Within r2SCAN meta-GGA, the (001) surface of CaNbO3 in Pnma is found to have a surface energy of 1.38 J/m2.
Within r2SCANh, Cu12OsO4(PO4)3 in Cm, No. 8 is found to have a density of 5.81 g/cm³ and an energy above competing phases of 157 meV/atom.
Mn4GaAl in P-1 was studied in r2SCAN meta-GGA, where its elongation of the equilibrium shape equals 1.11, its flatness of the equilibrium shape equals 1.048, its mean surface energy of the equilibrium shape equals 1.54 J/m², its formation energy of a 5 nm particle equals -0.011 eV per atom and its sphericity of the equilibrium shape equals 0.92.
Within r2SCAN meta-GGA, the CdTi3N2 (10-10) surface in P63/mmc, No. 194 is found to have a surface energy of 1.75 J/m2.
Within r2SCAN meta-GGA, Hg2Mo2O7 in P2/c, No. 13 is found to have a bulk modulus of 56 GPa.
Tb2GaTe in Cmcm, No. 63 was studied in r2SCAN meta-GGA (remark: 4f levels left out), where its calculated band gap equals 0.00 eV.
Within r2SCAN+rVV10, PdSnSe3 in C2/m is found to have a net magnetic moment of 0.00 μB/atom.
the c-Zr3N4 (110) surface was studied in r2SCAN meta-GGA, where its surface energy equals 2.23 J/m2.